First-principles data

compound  symmetry  theory  formation enthalpy [eV atom⁻¹]
Zr₃BN  Cmcm, #63  r2SCAN  -1.1